Compound  System  Theory  Remark  E_removal (easiest site found, any ligands from the surface) [eV]
Si(111) whose top-layer Si atoms each carry one H  removal of one surface atom as SiH(g), lateral cell area of 1.15 nm²  RPBE//r2SCAN+rVV10  not checked against measurements; an upper bound  5.94